At the r2SCAN meta-GGA level, Fe₃Co₄Al [P4/mmm] (remark: metallic, and in good metals electrons carry most of the heat) shows a Wiedemann–Franz estimate of the electron thermal conductivity in PBEsol at 300 K of 170 W/m-K, a bulk/shear modulus ratio of 1.67, a longitudinal speed of sound of 6.84 km/s, a shear wave velocity of 3.95 km/s, a mean sound speed of 4.38 km/s, a Debye temperature TD of 579 K and a κL,min of 1.6 W/m-K.
According to r2SCAN meta-GGA, HfTiSi [P-62m] (remark: metallic, and in good metals electrons carry most of the heat) has a Wiedemann–Franz electronic thermal conductivity at 300 K of 27 W/m-K, a bulk/shear modulus ratio of 1.56, a longitudinal speed of sound of 5.84 km/s, a shear wave velocity of 3.43 km/s, a mean sound speed of 3.80 km/s, a Debye temperature TD of 440 K and a κL,min of 1.1 W/m-K.
According to r2SCAN meta-GGA, C14 Laves phase KAu2 [P63/mmc] (remark: metallic, and in good metals electrons carry most of the heat) has a Wiedemann–Franz electronic thermal conductivity at 300 K of 36 W/m-K, a bulk/shear modulus ratio of 2.50, a longitudinal speed of sound of 3.02 km/s, a shear wave velocity of 1.54 km/s, a mean sound speed of 1.73 km/s, a Debye temperature TD of 181 K and a κL,min of 0.42 W/m-K.
According to r2SCAN meta-GGA, TiMoZn₄ [F-43m] (remark: metallic, and in good metals electrons carry most of the heat) has a Wiedemann–Franz electronic thermal conductivity at 300 K of 16 W/m-K, a bulk/shear modulus ratio of 1.70, a longitudinal speed of sound of 5.84 km/s, a shear wave velocity of 3.35 km/s, a mean sound speed of 3.72 km/s, a Debye temperature TD of 460 K and a κL,min of 1.2 W/m-K.